Simulation summary

compound & symmetry & method & result \\
\hline
CsCuHgS2 & P2/c, No. 13 & r2SCAN+rVV10 & abs(CQ) for Cu 57.5 MHz; highest ν_NQR(Cu) 29.2 MHz; principal component of the electric field gradient at the sulfur site 5.95 ×10²¹ V/m²; S-site field-gradient asymmetry parameter 0.63; abs(CQ) for S 9.99 MHz; highest ν_NQR(S) 5.32 MHz \\
dravite (NaMg3Al6Si6O18(BO3)3(OH)4) & - & r²SCAN & abs(CQ) for Mg 6.00 MHz; highest ν_NQR(Mg) 1.79 MHz; principal component of the electric field gradient at the aluminum site 1.62 ×10²¹ V/m²; Al-site field-gradient asymmetry parameter 0.56; abs(CQ) for Al 5.75 MHz; highest ν_NQR(Al) 1.64 MHz \\
BiMnCl6 & C2, No. 5 & r2SCAN+U+rVV10 & abs(CQ) for Mn 37.6 MHz; highest ν_NQR(Mn) 11.3 MHz \\
Zr6MnCu & I4/mmm, No. 139 & r²SCAN & abs(CQ) for Cu 10.9 MHz; highest ν_NQR(Cu) 5.47 MHz \\
HfTiInC & P6_3mc, No. 186 & r²SCAN & abs(CQ) for Ti 12.1 MHz; highest ν_NQR(Ti) 2.59 MHz; principal component of the electric field gradient at the indium site -24.9 ×10²¹ V/m²; In-site field-gradient asymmetry parameter 0.00; abs(CQ) for In 466 MHz; highest ν_NQR(In) 77.6 MHz \\
CaScIr & P4/nmm, No. 129 & r²SCAN & abs(CQ) for Sc 3.56 MHz; highest ν_NQR(Sc) 0.763 MHz \\
MnZn3 & P6_3/mmc, No. 194 & r²SCAN & abs(CQ) for Zn 6.23 MHz; highest ν_NQR(Zn) 1.80 MHz \\
arsenic triiodide (AsI3) & R-3, No. 148 & r2SCAN+rVV10 & abs(CQ) for I 1016 MHz; highest ν_NQR(I) 287 MHz \\
CaSc3Zr2N6 & C2/m, No. 12 & r²SCAN & abs(CQ) for Zr 13.2 MHz; highest ν_NQR(Zr) 3.97 MHz \\
Mg2Pt2ZnSi & Ibam, No. 72 & r²SCAN & abs(CQ) for Zn 2.27 MHz; highest ν_NQR(Zn) 0.636 MHz; principal component of the electric field gradient at the silicon site -2.49 ×10²¹ V/m²; Si-site field-gradient asymmetry parameter 0.63 \\
Rb3MnSc3Te8 & R-3m, No. 166 & r2SCAN+rVV10 & abs(CQ) for Mn 3.62 MHz; highest ν_NQR(Mn) 1.09 MHz; principal component of the electric field gradient at the scandium site 0.57 ×10²¹ V/m²; Sc-site field-gradient asymmetry parameter 0.54; abs(CQ) for Sc 3.03 MHz; highest ν_NQR(Sc) 0.630 MHz \\
BaPd8As4 & I4/m, No. 87 & r²SCAN & abs(CQ) for As 44.0 MHz; highest ν_NQR(As) 23.0 MHz \\